Computed values

gas-phase ligand exchange between WF6 and BCl3 to form WClF5 and BCl2F / PBE0-D3(BJ)//ωB97X-D3(BJ) (remark: not checked against measurements) / 298 K reaction enthalpy: -22.8 kJ mol⁻¹
gas-phase reaction HfCpCl3 + B(OH)(OSiH3)2 → Hf(OB(OSiH3)2)CpCl2 + HCl, second reactant: a molecular model of boron's hydroxyl; surface modeled: silica / r2SCAN-D4//ωB97X-D3(BJ) (remark: not checked against measurements) / 298 K reaction enthalpy: 12.6 kJ mol⁻¹
gas-phase reaction Si(CH3)3(N(CH3)2) + Si(OH)3(Si(OH)3) → Si(CH3)3(Si(OH)3) + Si(OH)3(N(CH3)2), second reactant: a molecular model of an oxygen vacancy, which is an Si-Si bond; surface modeled: silica / PBE0-D3(BJ)//ωB97X-D3(BJ) (remark: not checked against measurements) / 298 K reaction enthalpy: -19.5 kJ mol⁻¹
gas-phase ligand exchange between ZrCl4 and Al(CH3)3 to form Zr(CH3)Cl3 and Al(CH3)2Cl / ωB97M-V//ωB97X-D3(BJ) (remark: not checked against measurements) / 298 K reaction enthalpy: 10.5 kJ mol⁻¹ / reaction Gibbs free energy (T = 100 °C, p = 1 bar): 2.2 kJ mol⁻¹ / reaction Gibbs free energy (T = 200 °C, p = 1 bar): -0.4 kJ mol⁻¹ / reaction Gibbs free energy (T = 300 °C, p = 1 bar): -3.2 kJ mol⁻¹ / reaction Gibbs free energy (T = 400 °C, p = 1 bar): -6.0 kJ mol⁻¹